{"formula": "GaIn3PSb3", "sg": "Pm", "case": "+4.5% shear deformation between [001] and [010]", "xc": "HSE06", "energy relative to the unstrained structure [meV per atom]": 5.906, "shear stress σ_s [GPa]": 1.320}
{"formula": "B1 scandium(III) nitride", "case": "biaxial ε_∥ = +3%, (110) plane", "xc": "PET-OMat-S (machine-learned potential)", "energy relative to the unstrained structure [meV per atom]": 27.71, "average in-plane stress (tensile positive) [GPa]": 12.35}
{"formula": "PbTe2", "sg": "I4/mcm", "case": "+2.25% shear strain between [110] and [001]", "xc": "GFN1-xTB (tight binding)", "energy relative to the unstrained structure [meV per atom]": 2.514, "shear stress σ_s [GPa]": 1.290}
{"formula": "Mg2Cd2SeTe3", "sg": "P3m1", "case": "+1.5% shear deformation between [1-100] and [11-20]", "xc": "r2SCAN", "energy relative to the unstrained structure [meV per atom]": 0.316, "shear stress σ_s [GPa]": 0.207}
{"formula": "AcBr2I", "sg": "Cmcm", "case": "+3% uniaxial strain along [010], other dimensions held", "xc": "r2SCAN", "energy relative to the unstrained structure [meV per atom]": 2.538, "longitudinal stress in uniaxial tension (+) or compression (−) [GPa]": 0.662}
{"formula": "rubidium cadmium trichloride (RbCdCl3)", "sg": "P63/mmc", "case": "biaxial ε_∥ = -1.5%, (10-10) plane", "xc": "r2SCAN+D3(BJ)-ATM+SOC", "energy relative to the unstrained structure [meV per atom]": 1.690, "average in-plane stress (tensile positive) [GPa]": -0.660}
{"formula": "Ti2Se3", "sg": "R-3c", "case": "biaxial ε_∥ = +0.5%, (0001) plane", "xc": "MACE-MPA-0 (machine-learned potential)", "energy relative to the unstrained structure [meV per atom]": 0.353, "average in-plane stress (tensile positive) [GPa]": 0.539}
{"formula": "Cs3TeO4F", "sg": "P-43m", "case": "-1.5% biaxial strain in the (111) plane", "xc": "PBEsol", "energy relative to the unstrained structure [meV per atom]": 1.585, "average in-plane stress (tensile positive) [GPa]": -0.681}
{"formula": "Hg2Cu4SiGeS8", "sg": "Pm", "case": "+1% [100] uniaxial strain, lateral dimensions fixed", "xc": "r2SCAN", "energy relative to the unstrained structure [meV per atom]": 0.901, "longitudinal stress in uniaxial tension (+) or compression (−) [GPa]": 1.464}
{"formula": "AgPbBr3", "sg": "Pm", "case": "+1.2% biaxial strain in the (001) plane", "xc": "r2SCAN", "energy relative to the unstrained structure [meV per atom]": 0.950, "average in-plane stress (tensile positive) [GPa]": 0.342}
{"formula": "wurtzite zinc monosulfide", "case": "+2.25% shear deformation between [1-100] and [0001]", "xc": "PET-OMat-S+D3(BJ) (machine-learned potential)", "energy relative to the unstrained structure [meV per atom]": 0.864, "shear stress σ_s [GPa]": 0.632}
{"formula": "beta-gallium monoselenide", "sg": "P63/mmc", "case": "ε_[1-100] = +1.5%, uniaxial", "xc": "rVV10", "energy relative to the unstrained structure [meV per atom]": 1.377, "longitudinal stress in uniaxial tension (+) or compression (−) [GPa]": 1.143}